DFT results

At the r2SCAN+U level, double perovskite CoCa2TeO6 shows an enthalpy of formation of -2.25 eV/atom.
At the DFT-PBEsol level, monoclinic Li7N2F (Cm) shows a magnetization M of 0.00 μB per atom.
According to DFT-r2SCAN, tetragonal sodamide (I-4) has a bulk modulus of 12 GPa.
According to DFT-PBE, SiO2 (Pm) has a calculated band gap of 5.52 eV. Measurements on SiO2 (phase not stated) find a band gap of 8.8 eV (approximate value).